First-principles data

HSE06+D3 run on trigonal Be6SeS5 (space group P31m) finished: bulk modulus = 37 GPa
MVS run on orthorhombic MgScZr2 (space group Pmm2), V_{Zr}^0 defect (next to 2 Mg, 4 Sc and 6 Zr), 32-atom cell finished: density of states within about 0.4 eV of the Fermi energy = 0.993 states/eV per atom